Within DFT (r2SCAN), TaS in P-6m2 is found to have a rigidity modulus of 104 GPa and an E of 269 GPa. GaTi4Ge in Pmma was studied in DFT (r2SCAN), where its rigidity modulus equals 76 GPa and its E equals 191 GPa. Within DFT (r2SCAN), Zr2Gd6LaNaN10 in P-6m2 is found to have a rigidity modulus of 74 GPa and an E of 190 GPa. Al2ReSi in P42/mnm was studied in r²SCAN+rVV10, where its rigidity modulus equals 81 GPa and its E equals 204 GPa. Within DFT (r2SCAN), Ti4PdTe8 in P-3m1 is found to have a rigidity modulus of 25 GPa and an E of 64 GPa. AlCoLu in Pnma was studied in DFT (PBEsol), where its rigidity modulus equals 49 GPa and its E equals 128 GPa. Within DFT (r2SCAN), Zr2InTl3O10 in P21/m is found to have a rigidity modulus of 40 GPa and an E of 111 GPa. OsAgO3 in F-43m was studied in DFT (r2SCAN), where its rigidity modulus equals 73 GPa and its E equals 189 GPa.